Calculated properties

formula	space group	case	method	remark	result
Pb8Bi4IBr3	R-3m	-	PBEsol	-	electronic DOS in a window of about ±0.4 eV centered on the Fermi energy 0.092 states/eV per atom; mixing energy relative to Pb₂BiI and Pb₂BiBr in the R-3m structure 3.624 meV/atom
Sr3As2	Immm	(010) surface, 6.0 Å film	PBEsol	-	calculated min. direct gap 0.455 eV
SrCuAs	P6₃/mmc, No. 194	point defect Zn_{Cu}, 1 of 8 replaced	PBEsol	-	substitution energy E_sub 0.4 eV
HfSc₂Ru₂Ga	I4/mmm, No. 139	-	PBEsol	-	speed of sound (longitudinal, polycrystalline) 5.138 km s⁻¹; polycrystalline transverse sound velocity 2.820 km s⁻¹; Debye characteristic temperature from elastic data 365.7 K
ilmenite-type ZnSiO3	R-3	Sb substituting for Si, 1 in 8	r2SCAN	-	substitution energy E_sub 6.8 eV
LaFeSn3	I4mm	-	r2SCAN	-	electronic DOS in a window of about ±0.4 eV centered on the Fermi energy 0.570 states/eV per atom
Sr₆LiMgPd₆	C2/m, No. 12	-	PET-MAD-S 1.6 (machine-learned potential)	-	cell volume per atom 26 Å³ per atom
(110)-oriented Ga₃As₂Sb surface	Cmc2₁, No. 36	4.0 Å thick	LDA	-	valence band maximum below the vacuum level 5.5 eV
NaPbIrH₆	F-43m, No. 216	point defect Mn_{Ir}, 1 of 4 replaced	HSE06	doubtful	calculated width of the largest electronic gap close to EF 1.605 eV
Mg₂HgZnTe₄	Pm, No. 6	-	SOGGA11-X	-	calculated width of the largest electronic gap close to EF 3.154 eV; calculated energy of the lowest unoccupied state relative to the highest occupied state 3.154 eV
Ga₃Al₄P₆As	R3m, No. 160	point defect Al_{Ga} (q = 0) (next to 1 As and 3 P), supercell of 42 atoms	r2SCAN	-	mean outward relaxation of the nearest neighbours around the defect 0.001 Å; maximum host-atom displacement 0.004 Å
MgY₂Pd₃	P4/mmm, No. 123	-	r2SCAN	-	lattice parameter a 3.429 Å; lattice constant c 10.02 Å; D_calc 7.347 g/cm³; ⟨dNN⟩ 2.917 Å; mean Y–neighbor distance (14 nearest neighbors) 3.181 Å
ScZrBi	I4/mmm, No. 139	point defect Hf_{Zr}, 1 of 10 replaced	optB88-vdW	-	electronic DOS in a window of about ±0.4 eV centered on the Fermi energy 0.970 states/eV per atom
Sn₄MgZnO₆	Pm, No. 6	-	HSE06	-	mean Zn–neighbor distance (3 nearest neighbors) 1.907 Å; mean Mg–neighbor distance (3 nearest neighbors) 1.909 Å
TiSn₃S₆Se₂	P-3m1, No. 164	point defect Sᵢ (q = 0), pure-element reservoirs, 36-atom supercell	r²SCAN+D3(BJ)	-	ΔEf 1.5 eV
(100)-oriented La₂Ni₂Ga surface	Cmmm, No. 65	5.9 Å thick	r2SCAN	-	⟨dNN⟩ 2.614 Å; film thickness (nucleus to nucleus) 4.021 Å; separation of the closest pair of atoms 2.465 Å